First-principles data

amorphous In-Ga-Zn oxide (In:Ga:Zn = 2:3:1), O atom (bonded to 3 In and 1 Zn; 2.43 Å from the defect) at interstitial H (charge -1; as H on metal; nearest metals Zn at 1.7 Å, Ga at 2.0 Å, In at 2.2 Å, In at 2.3 Å and Zn at 2.9 Å) / LAK on r²SCAN geometries (remark: such values missed their lab check; a learned potential made the glass; usually not the lowest form at this charge) / ¹⁷O QCC (C_Q) -2.07 MHz
amorphous 10:1:1 indium-gallium-zinc oxide, O atom (bonded to 3 In and 1 Zn; 3.06 Å from the defect) at interstitial H (charge +1; as a hydroxyl; nearest metals In at 2.8 Å, In at 2.9 Å, In at 2.9 Å, In at 3.0 Å and In at 3.0 Å) / r²SCAN (remark: such values missed their lab check; a learned potential made the glass; includes a lasting rearrangement of the glass; the sign means little, as η is near 1) / ¹⁷O QCC (C_Q) -2.84 MHz / η (EFG) 0.90
In-Ga-O in the amorphous phase (In:Ga at. ratio 1:5), O atom (bonded to 2 In and 1 Ga at 1.84 to 2.18 Å), quenched sample no. 4, free of defects / LAK on r²SCAN geometries (remark: such values missed their lab check; a learned potential made the glass) / ¹⁷O QCC (C_Q) 5.21 MHz
Ga-Zn-O in the amorphous phase (Ga:Zn at. ratio 1:5), O atom (bonded to 2 Ga and 1 Zn; 3.18 Å from the defect) at interstitial H (charge -1; as a hydroxyl; nearest metals Ga at 2.4 Å, Zn at 2.6 Å, Zn at 2.7 Å, Zn at 2.8 Å and Zn at 2.8 Å) / r²SCAN (remark: such values missed their lab check; a learned potential made the glass; metals trap two of the electrons, and in HSE06 such forms are almost never as stable as charge +1; includes a lasting rearrangement of the glass) / ¹⁷O QCC (C_Q) 4.51 MHz / η (EFG) 0.42
amorphous In-Zn oxide (In:Zn = 2:1), O atom (bonded to 4 In; 3.18 Å from the defect) at an O vacancy holding one H (charge +1; as H on metal; the missing O was bonded to 3 In; nearest metals In at 2.1 Å, In at 2.2 Å, In at 2.5 Å, Zn at 3.1 Å and Zn at 3.1 Å) / r²SCAN (remark: such values missed their lab check; a learned potential made the glass) / ¹⁷O QCC (C_Q) 3.42 MHz / η (EFG) 0.15
In-Ga-O in the amorphous phase (In:Ga at. ratio 1:1), O atom (bonded to 2 In and 1 Ga; 3.24 Å from the defect) at an O vacancy holding one H (charge +1; as H on metal; the missing O was bonded to 1 In and 2 Ga; nearest metals Ga at 1.6 Å, In at 2.2 Å, Ga at 2.8 Å, In at 3.4 Å and Ga at 3.6 Å) / LAK on r²SCAN geometries (remark: such values missed their lab check; a learned potential made the glass; includes a lasting rearrangement of the glass) / ¹⁷O QCC (C_Q) 5.93 MHz
amorphous 2:1:1 indium-gallium-zinc oxide, O atom (bonded to 3 In and 1 Zn at 2.05 to 2.23 Å), quenched sample no. 8, free of defects / r²SCAN with semicore states (remark: such values missed their lab check; a learned potential made the glass) / ¹⁷O QCC (C_Q) -2.06 MHz
amorphous 3:2:1 indium-gallium-zinc oxide, O atom (bonded to 3 In and 1 Ga; 3.65 Å from the defect) at interstitial H (charge -1; as H on metal; nearest metals In at 1.8 Å, In at 1.9 Å, Ga at 2.9 Å, Ga at 3.0 Å and Ga at 3.1 Å) / HSE06 on r²SCAN geometries (remark: such values missed their lab check; a learned potential made the glass; usually not the lowest form at this charge; includes a lasting rearrangement of the glass) / ¹⁷O QCC (C_Q) 2.29 MHz